Computed values

At the r²SCAN level, Rh6Ga5Sn (Cmmm) shows a mean interband ε2 from 800 to 2500 nm of 16. According to r²SCAN+rVV10, C14H12Cl2CuN4S2 (P21) has a calculated band gap of 1.13 eV. At the HSE06 level, BaCaCuS3 (C2/m) shows a calculated least direct gap of 0.86 eV. At the r²SCAN level, Ca5Ag2Au (I4/mcm) shows a shear modulus of 13.0 GPa, a Young's modulus of 34.7 GPa, a Poisson ratio of 0.34, a density of 4.44 g/cm³, a hydrostatic bulk modulus of 35.4 GPa and a universal anisotropy index of 0.43.